Crystal	Symmetry	Functional	me* [mₑ]
Ga2Al4Sb3As3	Pmm2	r2SCAN meta-GGA	0.17